Simulation summary

Crystal & System & Method & Remark & O K-edge absorption intensity at the top of peak 1 of 2 (as a cross section) [Mb] & X-ray absorption cross-section σ at the 2nd of 2 O K-edge peaks [Mb] \\
\hline
low-density amorphous InGaZnO4 (5.24 g/cm³) & O atom (neighbours Ga at 1.81 Å (which has 4 O), Ga at 1.86 Å (4 O), Zn at 2.00 Å (4 O)), quenched, defect-free, sample ID 8, 1 eV broadening applied, energy calibrant: measured ZnO peak & LAK with a full core hole on r2SCAN geometries & not checked against measurements; a learned potential made the glass & 1.15 & 0.80 \\